First-principles data

formula; system; functional; remark; result
uncovered Mo(110) compared with OH/NH-terminated β-Si3N4(0001) (6.0 and 6.0 per nm² respectively); "initial uptake of MoCl5 after the inhibitor ethanol (100 Pa; a full layer wherever it stays), precursor at 10 Pa"; transition-state theory on r2SCAN+rVV10 (no better than guessing on published processes); "this method missed its lab check on sticking probabilities; first steps on ideal surfaces, not a film's selectivity; the limits are for a further step that takes 1 s or no time; the slab has a lower form; this approach missed its lab check on selectivity; uptake on Mo(110) is rough; uptake on hydroxylated Si3N4 may be too high"; "lower bound on log₁₀(r_Mo(110)/r_Si3N4) for hydroxylated Si3N4 at 250 °C 0.0; upper limit of lg of the ratio of uptake rates, Mo(110) over hydroxylated Si3N4, at 250 °C 4.8"
SiH3(NiPr2) adsorbed on bare InP(110); coverage 0.68 per nm², intact; rev-vdW-DF2//r2SCAN+rVV10; the same calculation in r2SCAN+rVV10 missed its lab check; electronic adsorption energy ΔE_ads, exothermic negative -0.70 eV
gaseous MoCl(CO)5⁺; triplet, cation of: pentacarbonylchloromolybdenum; PBE0-D3(BJ)//ωB97X-D3(BJ); the singlet is spin-contaminated, so the true gap is probably about twice this; S–T gap E_singlet − E_triplet (without ZPVE) 0.21 eV
gas-phase reaction BiI → Bi + I; -; PBE0-D3(BJ); spin-orbit coupling is treated only roughly; "reactant Bi-I distance to the leaving group 2.767 Å; Σ(Wiberg-Mayer bond orders) to the leaving ligand 1.15; relaxed force constant of the cleaved bond, before cleavage 149 N/m; Bader charge of the leaving ligand in the reactant -0.36 e; electronic dissociation energy with fragments kept at their geometries in the reactant 234 kJ mol⁻¹"
Cl loss from Ta(NH2)Cl3* to give Ta(NH2)Cl2* and Cl* on the N-terminated (10-11) facet of epsilon-TaN; -; RPBE//rev-vdW-DF2; this method puts whole depositions too far uphill; reaction energy with each species adsorbed separately -0.78 eV
short-circuited metal-insulator-metal stack (metal: Au(111), insulator: wurtzite ZnO(0001)); 8 cation planes thick, fcc Au strained to fit the film, abrupt single-domain model, at the interface that the polarization points toward; r2SCAN+rVV10; "not checked against measurements; an electrode reconstructed"; "surface density of contacts between the film's Zn and the electrode's Au 25.9 per nm²; d_min(Zn_film–Au_electrode) 2.60 Å; interatomic distance averaged over Zn(film)···Au(electrode) contacts 2.77 Å"
substrate-free HfO2 film 5 cation layers thick, cut parallel to the (111) plane of the monoclinic P21/c crystal; in-plane lattice relaxed, with areas as cut, bare; one-shot HSE06 on r2SCAN+rVV10 orbitals and geometries; "this method missed its lab check; the k-mesh can miss a band edge"; bulk-referenced ionization potential (average of the two surfaces) 8.08 eV
a-InGaZnO4 (low density, 5.24 g/cc); "In atom (neighbours O at 2.08, 2.14, 2.26 and 2.31 Å; nearest metal Zn at 3.21 Å; 1.8 Å from the defect) with the most spin in its sphere at an O vacancy (charge +1; the missing O was bonded to 1 In, 1 Ga and 1 Zn; nearest metals In at 1.8 Å, Zn at 2.1 Å, Ga at 2.8 Å, In at 3.0 Å and Ga at 3.3 Å)"; LAK on r2SCAN geometries; "a learned potential made the glass; this form is never the stable one in HSE06"; "Ns↑ − Ns↓ in the atom's PAW sphere 0.164 electrons; α minus β p-electron population in the atom's PAW sphere 0.091 electrons; on-site d spin population (PAW sphere) -0.001 electrons"